First-principles data

Task: estimate the r2SCAN+rVV10 result for AlB2-type ZrB2 (space group P6/mmm).
Answer: density of states within about 0.2 eV of the Fermi energy 0.102 states/eV per atom

Task: estimate the DFT (r2SCAN) result for Si7Ge (space group #8).
Answer: unit-cell edge length a 14.36 Å, b lattice parameter 3.849 Å and length of lattice vector c 6.660 Å

Task: estimate the DFT (r2SCAN) result for a (001) slab of CuAg (space group #129) (14.3-Å-thick slab).
Answer: density of states within about 0.2 eV of the Fermi energy 0.292 states/eV per atom

Q: What does DFT-LDA give for a sheet of SnGeS2Se2 (space group #6) (2-layer stack) (remark: doubtful)?
A: The conduction band minimum below the vacuum level is 5.79 eV.

Q: What does SevenNet-l3i5 (machine-learned potential) give for CuAu-ordered Ga2AsP (space group P-4m2)?
A: The highest Γ-point phonon frequency of the simulation cell is 318.6 cm^-1 and the alloy formation enthalpy from the F-43m parent compounds GaAs and GaP is 0.048 meV per atom.

Q: What does HSE06@PBE give for Ge2SeTe (space group #11)?
A: The computed direct gap Eg,dir is 0.473 eV.

Q: What does DFT (PBEsol) give for Nb3Ta3S4O4 (space group #6) (remark: doubtful: the cell and its end members may not have kept one structure)?
A: The alloy formation enthalpy from the Pm parent compounds Nb3S2O2 and Ta3S2O2 is 3.272 meV per atom.

Q: What does DFT-LDA give for the (110) surface of B2 TiZn (space group Pm-3m) (6.6 Å film) (remark: doubtful: it includes the strain energy of another functional's geometry)?
A: The surface energy σ is 2.21 J m⁻².

Q: What does DFT (PBEsol) give for a neutral Y vacancy in Y2Ru3Co (space group R-3m) (24-atom cell, from the pure elements)?
A: The E_f is 3.66 eV.

Q: What does SevenNet-0 (machine-learned potential) give for a (110) slab of B3 zinc monoxide (9.8-Å-thick slab)?
A: The surface energy σ is 0.87 J m⁻².

Q: What does DFT (PBEsol) give for a (11-20) slab of SnGe2SeTe2 (space group #156) (8.4-Å-thick slab)?
A: The conduction band minimum below the vacuum level is 4.11 eV.

Q: What does DFT-LDA give for Bi substituting for Cd in zinc-blende CdTe (space group F-43m) (1 in 16)?
A: The computed max. energy gap near EF is 0.902 eV and the computed gap between the highest occupied and lowest unoccupied levels is 0.000 eV.
Measurements on undoped CdTe (F-43m) find a band gap of 1.56 eV (bulk).

Q: What does vdW-DF-C09 give for a (10-10) slab of NiAs-type nickel sulphide (5.9-Å-thick slab)?
A: The surface energy σ is 0.90 J m⁻².

Task: estimate the r2SCAN+D3(BJ) result for a sheet of TiHfS2Se2 (space group #10) (layer number N = 1).
Answer: conduction band minimum below the vacuum level 5.59 eV

Q: What does DFT (PBE) give for NiCoGe2 (space group #26)?
A: The density of states within about 0.2 eV of the Fermi energy is 0.363 states/eV per atom.

Task: estimate the SevenNet-0 (machine-learned potential) result for anti-ThCr2Si2-type BiLa2O2.
Answer: formation energy per atom -2.72 eV/atom

Task: estimate the DFT (PBEsol) result for an arsenic substitutional on silicon (next to 2 Co, 2 Ni and 6 Si) in Ni3CoSi8 (space group #65) (12.5% As substitution).
Answer: density of states within about 0.4 eV of the Fermi energy 0.289 states/eV per atom

Q: What does DFT (PBEsol) give for a nitrogen substitutional on oxygen (site 2 of 8) in Ti3HfO8 (space group #8) (12.5% N substitution)?
A: The unit-cell edge length a is 12.72 Å, the b lattice parameter is 3.838 Å, the length of lattice vector c is 8.827 Å, the avg. dopant–NN distance (2 neighbors) is 1.924 Å and the relative change in volume per atom is 1.544 %.

Task: estimate the DFT (PBEsol) result for a neutral Al vacancy (next to 8 Al, 2 Nb and 2 Ta) in TaNbAl6 (space group C2/m) (24-atom cell).
Answer: average outward movement of the atoms coordinating the defect site -0.027 Å and maximum host-atom displacement Δr_max 0.067 Å

Q: What does DFT (PBE) give for Al4AsP3 (space group Pm)?
A: The V/N is 22.2 Å3/atom.

Q: What does DFT (PBEsol) give for AlIn2PAs2 (space group #8)?
A: The highest Γ-point phonon frequency of the simulation cell is 407.0 cm^-1.

Q: What does DFT-LDA give for δ-Al3Ni2?
A: The computed energy band gap is 0.00 eV.

Task: estimate the PBE+D3(BJ) result for the neutral gallium vacancy in GaIn3Se4 (space group #156) (32-atom supercell, referenced to the pure elements).
Answer: E_f 2.22 eV

Task: estimate the DFT (PBE) result for neutral antisite antimony on the gallium sublattice (site 5 of 5) in Ga5InAs5Sb (space group #156) (36-atom supercell) (remark: doubtful).
Answer: total magnetic moment per cell 0.269 Bohr magnetons and largest on-site spin moment 0.025 Bohr magnetons